Simulation summary

compound; space group; system; functional; defect formation enthalpy ΔHf [eV]
ScMo5; Cmmm; neutral Sc-on-Mo antisite defect (Sc_Mo) (next to 6 Mo and 2 Sc), 36-atom supercell, Sc-rich conditions; r2SCAN; 0.77